Computed values

Si dangling bond (backed by two O and one Si) with Sb in place of the Si near the interface of SiO2 on Si(110), 1.4 Å deep in a-SiO₂, measured from interface 1
functional: HSE06
remark: one site in one model; shallow levels aren't counted
stable charge state throughout the Si band gap: 0.00 e